[PBEsol] IrLaGe [I4_1md, no. 109], after r2SCAN structural relaxation: ballistic-limit conductance per cross-sectional area, current crossing the (001) plane = 0.177 ×10¹⁵ S/m², ballistic-limit conductance per cross-sectional area, current crossing the (100) plane = 0.227 ×10¹⁵ S/m², ballistic-limit conductance per cross-sectional area, current crossing the (110) plane = 0.225 ×10¹⁵ S/m², ballistic-limit conductance per cross-sectional area, current crossing the (101) plane = 0.229 ×10¹⁵ S/m², ballistic-limit conductance per cross-sectional area, current crossing the (111) plane = 0.227 ×10¹⁵ S/m²
[HSE06 on r2SCAN+rVV10 geometries] Y in place of Hf paired with a vacancy of O at the 180° domain wall on (100) in polar orthorhombic (Pca21) HfO2, with the tetragonal pattern kept and the polar layers in register, charge +1, defect at (0.5, 0, 0.5) and (0.25, -0.25, 0.25) of the non-polar parent's cell, 3-fold O site, one defect per 51 Å² of wall (remark: not checked against measurements; uncorrected for its images' field, which can attract the wall): absolute difference in defect energy between the two domains = 0.208 eV